1. P21/c ZrO₂ with 6.25% of the cations replaced by Sc and 6.25% by Ta, stress-free, one quasi-random Zr28Sc2Ta2O64 cell: PBEsol (remark: not checked against measurements) energy relative to the polar Pca21 phase -53.8 meV per formula unit
2. non-polar orthorhombic HfO₂ (space group Pbcn) doped with 6.25 cat.% Lu and charge-balanced by oxygen vacancies on 1.56% of oxygen sites, stress-free, one quasi-random Hf30Lu2O63 cell: PBEsol (remark: not checked against measurements) energy relative to the polar Pca21 phase 82.9 meV per formula unit
3. nonpolar orthorhombic Pbcn polymorph of HfO₂ at cation fractions of 3.12% Al and 3.12% Ta, stress-free, one quasi-random Hf30AlTaO64 cell: r2SCAN (remark: not checked against measurements) energy relative to the polar Pca21 phase -2.3 meV per formula unit
4. P21/c-phase HfO₂ with 12.5% of cation sites La, 6.25% of cation sites Ti and 3.12% of O sites vacant to compensate charge, stress-free, one quasi-random Hf26La4Ti2O62 cell: LDA (remark: not checked against measurements; the polar phase is strongly distorted) energy relative to the polar Pca21 phase -8.6 meV per formula unit
5. Sn:HfO₂, tetragonal P42/nmc, 6.25% cation-site substitution with 1.56% O-site vacancies that are not charge-compensated, stress-free, one quasi-random Hf30Sn2O63 cell: r2SCAN+rVV10 (remark: this method missed its lab check; the tetragonal cell is distorted, and is tetragonal only on average) energy relative to the polar Pca21 phase 50.8 meV per formula unit
6. vacancy-compensated Er-doped Hf₀.₅Zr₀.₅O₂ (monoclinic, P21/c) with 12.5% Er on cation sites and 3.12% vacancies on O sites, stress-free, one quasi-random Hf14Zr14Er4O62 cell: LDA (remark: not checked against measurements) energy relative to the polar Pca21 phase -16.1 meV per formula unit
7. Ti-doped m-Hf₀.₅Zr₀.₅O₂ (P21/c), 6.25 cat% Ti, stress-free, one quasi-random Hf15Zr15Ti2O64 cell: PBEsol (remark: not checked against measurements) energy relative to the polar Pca21 phase -60.0 meV per formula unit
8. co-substituted antipolar Pbca-HfO₂ with Nb at a cation fraction of 6.25% and N at an anion fraction of 3.12%, stress-free, one quasi-random Hf30Nb2O62N2 cell: HSE06 on r2SCAN+rVV10 geometries (remark: not checked against measurements) energy relative to the polar Pca21 phase -11.1 meV per formula unit
9. Si:ZrO₂, tetragonal P42/nmc, 3.12% cation-site substitution with 1.56% O-site vacancies that are not charge-compensated, stress-free, one quasi-random Zr31SiO63 cell: HSE06 on r2SCAN+rVV10 geometries (remark: the same calculation in r2SCAN+rVV10 missed its lab check) energy relative to the polar Pca21 phase -3.0 meV per formula unit
10. tin-doped HfO₂, orthorhombic, space group Pbcn (No. 60), 3.12% cation-site doping, stress-free, one quasi-random Hf31SnO64 cell: r2SCAN (remark: not checked against measurements) energy relative to the polar Pca21 phase 9.1 meV per formula unit
11. nonpolar orthorhombic Pbcn polymorph of HfO₂ in which Gd occupies 12.5% and Ti occupies 6.25% of the metal sites while vacancies on 3.12% of the O sites maintain electroneutrality, stress-free, one quasi-random Hf26Gd4Ti2O62 cell: r2SCAN (remark: not checked against measurements; the polar phase is strongly distorted) energy relative to the polar Pca21 phase 74.1 meV per formula unit
12. Ge-doped m-Hf₀.₅Zr₀.₅O₂ (P21/c), 6.25 cat% Ge, stress-free, one quasi-random Hf15Zr15Ge2O64 cell: HSE06 on r2SCAN+rVV10 geometries (remark: not checked against measurements) energy relative to the polar Pca21 phase -60.1 meV per formula unit
13. tetragonal P42/nmc phase of HfO₂ with Al (6.25% of cation sites) and Sc (6.25% of cation sites), charge-balanced by vacancies on 3.12% of the O sublattice, stress-free, one quasi-random Hf28Al2Sc2O62 cell: r2SCAN (remark: the same calculation in r2SCAN+rVV10 missed its lab check; the tetragonal cell is distorted, and is tetragonal only on average) energy relative to the polar Pca21 phase -20.9 meV per formula unit
14. vacancy-compensated Sb-doped ZrO₂ (monoclinic, P21/c) with 18.8% Sb on cation sites and 4.69% vacancies on O sites, stress-free, one quasi-random Zr26Sb6O61 cell: r2SCAN (remark: not checked against measurements) energy relative to the polar Pca21 phase -7.4 meV per formula unit
15. non-polar orthorhombic HfO₂ (space group Pbcn) doped with 3.12 cat.% Cd and charge-balanced by oxygen vacancies on 1.56% of oxygen sites, stress-free, one quasi-random Hf31CdO63 cell: PBEsol (remark: not checked against measurements) energy relative to the polar Pca21 phase 79.5 meV per formula unit
16. non-polar orthorhombic (Pbcn) HfO2 with Al on 6.25% of the cation sites, compensating vacancies on 1.56% of the O sites and uncompensated vacancies on 1.56% of the O sites, stress-free, one quasi-random Hf30Al2O62 cell: r2SCAN (remark: not checked against measurements) energy relative to the polar Pca21 phase 36.0 meV per formula unit
17. t-phase HfO₂ (space group P42/nmc) with 12.5 cation% Ce, stress-free, one quasi-random Hf28Ce4O64 cell: LDA (remark: the same calculation in r2SCAN+rVV10 missed its lab check; the tetragonal cell is distorted, and is tetragonal only on average) energy relative to the polar Pca21 phase 29.3 meV per formula unit
18. tetragonal P42/nmc phase of ZrO₂ with Y (12.5% of cation sites) and Ti (6.25% of cation sites), charge-balanced by vacancies on 3.12% of the O sublattice, stress-free, one quasi-random Zr26Y4Ti2O62 cell: HSE06 on r2SCAN+rVV10 geometries (remark: the same calculation in r2SCAN+rVV10 missed its lab check; the polar phase is strongly distorted) energy relative to the polar Pca21 phase -24.9 meV per formula unit
19. tetragonal (P42/nmc) HfO2 with La on 18.8% of the cation sites and compensating vacancies on 4.69% of the O sites, stress-free, one quasi-random Hf26La6O61 cell: r2SCAN+rVV10 (remark: this method missed its lab check; the polar phase is strongly distorted; the tetragonal cell is distorted, and is tetragonal only on average) energy relative to the polar Pca21 phase -47.0 meV per formula unit
20. Ta-doped m-ZrO₂ (space group P21/c), 12.5% Ta and 3.12% charge-compensating vacancies on the cation sites, stress-free, one quasi-random Zr27Ta4O64 cell: r2SCAN (remark: not checked against measurements) energy relative to the polar Pca21 phase -52.2 meV per formula unit
21. tetragonal P42/nmc Hf₀.₅Zr₀.₅O₂ with Gd and Ta substituting 6.25% and 6.25% of the cations, respectively, stress-free, one quasi-random Hf14Zr14Gd2Ta2O64 cell: PBEsol (remark: the same calculation in r2SCAN+rVV10 missed its lab check) energy relative to the polar Pca21 phase 33.1 meV per formula unit
22. Pb:HfO₂ in the antipolar Pbca phase, 3.12 cation% Pb, with compensating V_O on 1.56% of O sites, stress-free, one quasi-random Hf31PbO63 cell: LDA (remark: not checked against measurements) energy relative to the polar Pca21 phase -14.9 meV per formula unit
23. monoclinic (P21/c) ZrO2 with Sm on 6.25% of the cation sites and compensating vacancies on 1.56% of the O sites, stress-free, one quasi-random Zr30Sm2O63 cell: LDA (remark: not checked against measurements) energy relative to the polar Pca21 phase -23.4 meV per formula unit
24. P21/c ZrO₂ with 6.25% of the cations replaced by La and 6.25% by Nb, stress-free, one quasi-random Zr28La2Nb2O64 cell: PBEsol (remark: not checked against measurements) energy relative to the polar Pca21 phase -33.2 meV per formula unit